DFT results

| crystal | space group | system | expt. | theory | result |
|---|---|---|---|---|---|
| aluminum trifluoride (AlF3) | P6/mmm | - | AlF3 (R-3c): density = 3.197 g/cm³ (293 K), cohesive energy = 2067.5 kJ/mol (298 K, standard enthalpy of atomisation) | r2SCAN+rVV10 | crystal density 2.79 g cm⁻³; energy relative to the most stable decomposition products 22 meV/atom; atomization energy per atom 5.49 eV/atom |
| TaSeS | Cm | - | - | r²SCAN | average volume per atom 22 Å³ per atom |
| ScAlH6 | R-3 | - | - | r²SCAN | formation enthalpy -0.2 eV/atom |
| KBa2Ta3O10 | Amm2 | - | - | r²SCAN | minimum interband spacing to the next-higher band over near-edge electron states 0.54 eV; minimum energy spacing between the highest and second-highest valence bands near the band edge 0.18 eV |
| CdZn3S4 | P-43m | - | - | AMSET (r2SCAN's bands fitted to HSE06's, with spin-orbit coupling) | AMSET-predicted Seebeck coefficient α at nh = 10¹⁹ cm⁻³ and T = 300 K 378 uV/K; intrinsic hole–polar-phonon scattering rate at 300 K 79.9 per ps; relative contribution of polar optical phonons to hole scattering in the pure crystal at 300 K 83 % |
| Se2S | C2 | - | - | HSE | theoretical band gap Eg 1.7 eV |
| ScAuSb2 | P-3m1 | element: Au | - | r2SCAN, with a core hole | average Au 4f7/2 binding energy (core-hole method) 84.59 eV; range of Au 4f7/2 core-level binding energies across sites 0.00 eV |
| NdRe2B2 | Fddd | - | - | PET-OMat, Reuss's bound at 300 K (on a structure that the potential relaxed and DFT didn't) | Reuss-averaged bulk modulus BR at 300 K (ML potential) 165 GPa |
| AgPb2Br5 | C2/c | - | - | HSE06+D3 | theoretical minimum direct energy gap 3.03 eV; crystal density 6.77 g cm⁻³; energy relative to the most stable decomposition products 4 meV/atom |
| alpha-TiNBr | Pmmn | - | - | an independent-particle absorption spectrum (r2SCAN+D4, shifted to HSE06's gap) | optical absorption edge taken at α = 1 μm⁻¹ 1.60 eV; high-frequency dielectric constant ε∞ in the independent-particle approximation 7.10; variation of the optical absorption onset with polarisation 1.44 eV; α(1550 nm) 0.00 per μm; theoretical blueshift of the optical absorption onset from the electronic band gap 0.00 eV |
| Pt2Ga3 | P-3m1 | - | - | r2SCAN, from the optical spectrum | intraband plasma energy ħω_p 5.41 eV |
| Li2Th3Si3H | P-62m | - | - | r²SCAN | net magnetization 0.1 μB/atom |
| trirutile LiZnCrF6 | P4_2nm | - | - | r2SCAN+U | average volume per atom 11 Å³ per atom |
| RbBa4Sb3O | I4/mcm | - | - | r2SCAN+rVV10 | net magnetization 0.0 μB/atom |
| Th3Hf(CN2)2N4 | C2 | - | - | r²SCAN | average volume per atom 14 Å³ per atom |
| LiPO3 | Cc | - | LiPO3 (monoclinic, P2/c): density = 2.461 g/cm³ | r²SCAN | crystal density 2.07 g cm⁻³; energy relative to the most stable decomposition products 16 meV/atom; atomization energy per atom 5.14 eV/atom |